First-principles data

Rh12Si5 (I4/m)
functional: r2SCAN
plasma frequency: 2.80 eV
rms Fermi velocity: 2.21 ×10⁵ m/s
resistivity times mean free path: 15.7 ×10⁻¹⁶ Ω m²
lowest plasma frequency: 2.11 eV
highest plasma frequency: 3.83 eV
resistivity times mean free path along best axis: 9.32 ×10⁻¹⁶ Ω m²